| Crystal | Case | Theory | Remark | Result |
|---|---|---|---|---|
| Mo(111) with adsorbed CO$_2$ | - | rev-vdW-DF2 | - | shortest O-Mo distance (adsorbate O, surface Mo) 2.08 Å; shortest C-Mo distance (adsorbate C, surface Mo) 2.16 Å; adsorbate O–C bond length 1.30 Å |
| MoOCl$_4$ adsorbed at the bare (001) face of β-Mo$_2$N | molecularly adsorbed at 0.69 per nm² | rev-vdW-DF2 | the surface is metastable, as it has a lower form | shortest adsorbate–surface O–Mo distance 2.01 Å |